Within r2SCAN+rVV10, Cd1 In1 [P4/mmm] is found to have a bulk modulus B0 of 50 GPa.

In experiments on S1 Sc1 (Fm-3m), the density is 3.66 g/cm³ (x-ray). S1 Sc1 [P6_3/mmc] was studied in r2SCAN, where its mass density equals 3.54 g/cm^3, its signed distance to the hull of all other phases (positive above) equals 60 meV atom⁻¹, its E_coh per atom equals 5.54 eV atom⁻¹ and its density of states at the Fermi level equals 0.54 per eV per atom.